DFT results

Q: What does r²SCAN on HSE06 geometries give for a Ga-on-Si substitution complexed with a Sc-on-Si substitution (Ga_Si–Sc_Si) in 4H-carborundum (4H polytype, charge -1, spin 1/2, on the hexagonal site of Si and the quasi-cubic site of Si, about Cs symmetry, nucleus: Sc with 4 C at 2.10 to 2.17 Å, part of the defect, 2.12 Å from the atom with the most spin) (remark: transition-metal guests' couplings missed their lab check)?
A: The Fermi contact hyperfine coupling of ⁴⁵Sc is 59.6 MHz and the ⁴⁵Sc dipolar hyperfine coupling constant T (A∥ = a_iso + 2T) is 31.7 MHz.

Task: estimate the r²SCAN on HSE06 geometries result for Li on Al's site next to Sc on Al's site in wurtzite AlN (P63mc) (charge +1, spin 3/2, about Cs symmetry, nucleus: Sc with 4 N at 2.03 to 2.08 Å, part of the defect, 3.02 Å from the atom with the most spin) (remark: transition-metal guests' couplings missed their lab check).
Answer: Fermi contact hyperfine coupling of ⁴⁵Sc 1.65 MHz and ⁴⁵Sc dipolar hyperfine coupling constant T (A∥ = a_iso + 2T) 1.68 MHz

Task: estimate the HSE06 result for a Sc-on-Hf substitution complexed with a H interstitial defect (Sc_Hf–Hᵢ) in hafnium(IV) oxide (No. 29) (charge -1, spin 1/2, about C1 symmetry, nucleus: Sc with 7 O at 2.11 to 2.31 Å and 1 H at 2.39 Å, part of the defect, 2.39 Å from the atom with the most spin) (remark: transition-metal guests' couplings missed their lab check; this charge is never the stable one; the electron may be partly the host's own).
Answer: Fermi contact hyperfine coupling of ⁴⁵Sc -3.76 MHz and ⁴⁵Sc dipolar hyperfine coupling constant T (A∥ = a_iso + 2T) -0.49 MHz